| Formula | Symmetry | Functional | Remark | Result |
|---|---|---|---|---|
| cubic strontium iridium oxide Sr$_2$Ir$_2$O$_7$ | No. 227 | r²SCAN | the magnetic order is undecided | net spin moment 0.09 Bohr magnetons per atom |
| tetragonal Ag$_2$ZnSiS$_4$ | No. 82 | r²SCAN | - | V/N 20.8 Å^3/atom |